DFT results

## B3 BeTe, uniaxially strained by +2.4% along [110]
PET-MAD-S 1.6 (machine-learned potential) results
cell volume per atom: 23.0 Å³ per atom

## ordered Ti₂Te₂.₅S₀.₅ [C2/m, #12]
PET-MAD-S 1.6 (machine-learned potential) results
cell volume per atom: 23.7 Å³ per atom

## MnFe₂Al₃ [P4/mmm, #123]
SevenNet-l3i5 (machine-learned potential) results
bulk modulus B: 140 GPa

## Co2Pt2Cu3 [C2/m]
optPBE-vdW results
density of electronic states g(E) within roughly 0.2 eV on either side of the Fermi level: 1.064 states/eV per atom
near-EF spin polarization: -64.58 %
largest local magnetic moment (spin contribution): 1.669 Bohr magnetons

## C16H10HgN4O2 [P-1]
DFT (LDA) results
theoretical band gap: 1.85 eV

## GeIrF6 [R-3]
SevenNet-0 (machine-learned potential) results
cell volume per atom: 12.9 Å³ per atom

## ScNbZr₂Ti₄As₄ [Amm2, #38]
MACE-MPA-0 (machine-learned potential) results
ΔEf: -0.91 eV per atom

## Ta₂Ni₂Au [P4/mbm, #127]
EAM (force field) results
cell volume per atom: 15.0 Å³ per atom

## LiNi₅ [P6̄2m, #189]
MACE-MPA-0 (machine-learned potential) results
cell volume per atom: 11.0 Å³ per atom

## Rb₂K₂CdBi₂ [R3̄m, #166]
DFT-r2SCAN results
lattice parameter a: 6.308 Å
cell length c: 30.10 Å
ρ: 3.744 g/cm3
average nearest-neighbor distance: 3.284 Å

## In3Y4BN8 [P3m1], at 5 GPa
DFT-PBEsol results
cell volume per atom: 15.1 Å³ per atom

## NbCoGe [Pnma, #62]
DFT-r2SCAN results
cell volume per atom: 13.9 Å³ per atom

## Mo3W5 [Im-3m]
DFT-HSE06 results
cell volume per atom: 15.7 Å³ per atom

## Pb₂Cd₅SeTe₆ [R3m, #160]
BEEF-vdW results
density of electronic states g(E) within roughly 0.4 eV on either side of the Fermi level: 0.337 states/eV per atom

## PbGeSeO₆ [P312, #149], uniaxially strained by -0.75% along [0001]
DFT-HSE06 results
lattice parameter a: 4.917 Å
cell length c: 5.476 Å
ρ: 6.586 g/cm3
average nearest-neighbor distance: 1.891 Å
shortest center-to-vertex distance in the Pb coordination polyhedron: 2.546 Å
largest Pb–ligand distance in the first coordination shell: 2.546 Å

## Ti₄Pd [I4/mmm, #139]
DFT-r2SCAN results
ρ: 5.996 g/cm3
average nearest-neighbor distance: 2.756 Å
lattice parameter a: 3.095 Å
cell length c: 17.22 Å
average distance from the Ti site to its 14 nearest neighbors: 2.979 Å

## Cs₄RbAgO₂Se [P4/mmm, #123]
DFT-PBEsol results
remark: doubtful
harmonic average of the effective mass of holes over crystal directions: 1.470 m_e

## BaCd₃O₄ [Cmmm, #65], lattice parameters set to BaSr₃O₄ values
mBEEF results
density of electronic states g(E) within roughly 0.2 eV on either side of the Fermi level: 0.196 states/eV per atom

## In₆P₃NSb₂ [P3m1, #156]
WC results
density of electronic states g(E) within roughly 0.4 eV on either side of the Fermi level: 0.110 states/eV per atom

## TiVO₄ [Cmmm, #65]
DFT-HSE06 results
largest local magnetic moment (spin contribution): 0.939 Bohr magnetons

## Rb2SnH5F [I4mm], +1.5% uniaxial strain along [100]
DFT-r2SCAN results
cell volume per atom: 17.6 Å³ per atom

## VBr₃ [C2/m, #12], ferromagnetically ordered
r2SCAN+D3(BJ) results
magnetization M: 0.50 Bohr magnetons per atom

## BaAl₄ [I4/mmm, #139], ε_biax = +1.5% in the (001) plane
DFT-r2SCAN results
strain along the (001) plane normal: -0.864 %

## α-tetrathiafulvalene (C₆H₄S₄) [P2₁/c, #14], 4 GPa
HSE06+D3(BJ) results
theoretical direct band gap: 1.779 eV